DFT results

In6AlSb7 (I-4m2, no. 119), germanium replacing indium (GeIn) (site 1 of 3), 1-in-12 replacement by MACE-MPA-0 (machine-learned potential) → ΔE_sub 0.79 eV
Ca4GeSe5 (I4, no. 79), lithium replacing germanium (LiGe), 1-in-4 replacement by HSE06 → calculated maximum bandgap in the neighbourhood of the Fermi energy 2.489 eV, calculated energy gap between occupied and unoccupied states 0.000 eV
ordered Hf0.5ZrTi0.5S3O (C2, no. 5) by SevenNet-l3i5 (machine-learned potential) → ω_max(Γ) of the simulation cell 649.9 1/cm
ordered Ca2NCl0.5I0.5 (R-3m, no. 166) by B3LYP → calculated maximum bandgap in the neighbourhood of the Fermi energy 3.828 eV, calculated energy gap between occupied and unoccupied states 3.828 eV
Pd5Ag7Sn3Sb (Pm, no. 6) by HSE06 → N(E) within ~0.4 eV of EF 0.315 states/eV per atom
TiW7 (P-4m2, no. 115), silver replacing titanium (AgTi), 1-in-4 replacement by PBEsol → ΔE_sub 2.75 eV
MnNi2Zn (Fm-3m, no. 225), neutral missing nickel atom (VNi), 32-atom host supercell by SOGGA → N(E) within ~0.4 eV of EF 0.583 states/eV per atom, degree of spin polarisation around EF -17.48 %, total spin moment per cell 34.11 μ_B, maximum atom-resolved spin moment 3.462 μ_B
Ti3Ni2Si3 (Cmcm, no. 63), neutral missing titanium atom (VTi) (15-fold site), relative to the pure elements, supercell of 48 atoms by r2SCAN → E_form 3.59 eV